Simulation summary

With HSE, we obtain for the (010) Ca5LaN4 surface (C2/m) (t_film = 7.2 Å) a WF of 2.20 eV.
Calculations on the (010) MnFe2Ni3 surface (Amm2) (t_film = 5.2 Å) with LDA (remark: doubtful: it includes the strain energy of another functional's geometry) yield a surface energy γ of 3.19 J/m^2.
Calculations on CdBe2Se2S (Cc) with GGA-PBEsol yield an electron effective mass of 0.23 m₀.
With MVS, we obtain for neutral Li at an interstitial site in MgPb2SnTe4 (P2/m) (supercell of 32 atoms) a theoretical largest energy gap near the Fermi level of 0.368 eV and a theoretical energy of the lowest unoccupied state relative to the highest occupied state of 0.000 eV.